* In3Al2PSb4 (Cm): PET-OMat-S+D3(BJ) (machine-learned potential) lowest optical phonon at the zone centre (negative if imaginary) 33.09 cm⁻¹
* Sn<sub>3</sub>SeTe<sub>2</sub> (P-3m1, No. 164): PET-OMat-S (machine-learned potential) lowest optical phonon at the zone centre (negative if imaginary) -34.54 cm⁻¹
* hcp Ni (P63/mmc), -3% biaxial strain in the (10-10) plane: r2SCAN lowest optical phonon at the zone centre (negative if imaginary) 114.3 cm⁻¹
* Cu<sub>2</sub>Cd<sub>2</sub>SSe<sub>3</sub> (Cmmm, No. 65): PET-MAD-S 1.6 (machine-learned potential) lowest optical phonon at the zone centre (negative if imaginary) -182.1 cm⁻¹
* PtGe<sub>4</sub> (P3<sub>1</sub>21, No. 152): SevenNet-0 (machine-learned potential) lowest optical phonon at the zone centre (negative if imaginary) 53.33 cm⁻¹
* Ni<sub>7</sub>Sb (Fm-3m, No. 225): PET-OMat-S (machine-learned potential) lowest optical phonon at the zone centre (negative if imaginary) 98.39 cm⁻¹
* Nb3ZrSi2Sn2 (P-6m2): PBEsol lowest optical phonon at the zone centre (negative if imaginary) 49.26 cm⁻¹
* C<sub>6</sub>H<sub>2</sub>Br<sub>2</sub>N<sub>2</sub>O (P2<sub>1</sub>2<sub>1</sub>2<sub>1</sub>, No. 19): r2SCAN+D3(BJ) lowest optical phonon at the zone centre (negative if imaginary) 17.16 cm⁻¹
* Mo<sub>8</sub>Ir (I4/mmm, No. 139): PET-OMat-S (machine-learned potential) lowest optical phonon at the zone centre (negative if imaginary) 79.43 cm⁻¹
* W<sub>2</sub>Mo<sub>5</sub>Co (Pmmm, No. 47): EAM (force field) lowest optical phonon at the zone centre (negative if imaginary) 93.15 cm⁻¹
* Pt<sub>2</sub>Cu<sub>2</sub>Al (R-3m, No. 166): PBEsol lowest optical phonon at the zone centre (negative if imaginary) 50.44 cm⁻¹
* In<sub>2</sub>CN<sub>2</sub>O<sub>2</sub> (P-3m1, No. 164): PBEsol lowest optical phonon at the zone centre (negative if imaginary) 94.84 cm⁻¹
* Ca<sub>2</sub>CoZn<sub>2</sub> (Immm, No. 71): PET-OMat-S (machine-learned potential) lowest optical phonon at the zone centre (negative if imaginary) 48.81 cm⁻¹
* LuNb<sub>2</sub>Al<sub>4</sub> (I4/mmm, No. 139): r2SCAN lowest optical phonon at the zone centre (negative if imaginary) 100.7 cm⁻¹
* Sr<sub>2</sub>Al<sub>2</sub>O<sub>5</sub> (P4/mmm, No. 123): rigid-ion Morse (force field) lowest optical phonon at the zone centre (negative if imaginary) 129.7 cm⁻¹
* In<sub>2</sub>BP<sub>2</sub>As (I-4m2, No. 119): PET-OMat-S (machine-learned potential) lowest optical phonon at the zone centre (negative if imaginary) 32.75 cm⁻¹
* Ti<sub>2</sub>CoAg (I4/mmm, No. 139): r2SCAN (remark: doubtful) lowest optical phonon at the zone centre (negative if imaginary) 117.0 cm⁻¹
* TlMgBiI6 (P312): MACE-MPA-0 (machine-learned potential) lowest optical phonon at the zone centre (negative if imaginary) 19.58 cm⁻¹
* C15 ZrCo2 (Fd-3m), +0.5% biaxial strain in the (001) plane: EAM (force field) lowest optical phonon at the zone centre (negative if imaginary) 101.5 cm⁻¹
* Pb4H6Cl10Si4 (P-1), at 1.5 GPa: rVV10 lowest optical phonon at the zone centre (negative if imaginary) 21.80 cm⁻¹
* Mg3La3NiPd2 (P-62m): PET-OMat-S (machine-learned potential) lowest optical phonon at the zone centre (negative if imaginary) 75.58 cm⁻¹
* NiCuAl<sub>2</sub> (P4/mmm, No. 123): BEEF-vdW lowest optical phonon at the zone centre (negative if imaginary) 145.2 cm⁻¹
* C6N6O3 (P21/c), at 6 GPa: HSE06+D3(BJ) lowest optical phonon at the zone centre (negative if imaginary) 34.43 cm⁻¹
* Hf<sub>3</sub>TiC<sub>3</sub>N (Amm2, No. 38): PET-MAD-S 1.6 (machine-learned potential) lowest optical phonon at the zone centre (negative if imaginary) 116.2 cm⁻¹
* LuCr<sub>2</sub>AlO<sub>6</sub> (R3, No. 146): PBEsol lowest optical phonon at the zone centre (negative if imaginary) 149.7 cm⁻¹
* C<sub>8</sub>H<sub>7</sub>BrO<sub>2</sub> (P-1, No. 2): PET-OMat-S+D3(BJ) (machine-learned potential) lowest optical phonon at the zone centre (negative if imaginary) 41.41 cm⁻¹
* U2CoC2 (I4/mmm): MACE-MPA-0 (machine-learned potential) lowest optical phonon at the zone centre (negative if imaginary) 78.59 cm⁻¹
* Li<sub>2</sub>PbCrO<sub>4</sub> (I-42m, No. 121): SevenNet-l3i5 (machine-learned potential) lowest optical phonon at the zone centre (negative if imaginary) 72.62 cm⁻¹
* V2MoIr9 (P4/mmm): SevenNet-0 (machine-learned potential) lowest optical phonon at the zone centre (negative if imaginary) 60.16 cm⁻¹
* ZrIr<sub>6</sub>Al (P4/mmm, No. 123): PBEsol lowest optical phonon at the zone centre (negative if imaginary) 93.02 cm⁻¹
* C28H16S2 (P21/c): r2SCAN+D3(BJ) lowest optical phonon at the zone centre (negative if imaginary) 14.89 cm⁻¹
* RbBaHgBi (F-43m, No. 216): PET-MAD-S 1.6 (machine-learned potential) lowest optical phonon at the zone centre (negative if imaginary) 31.89 cm⁻¹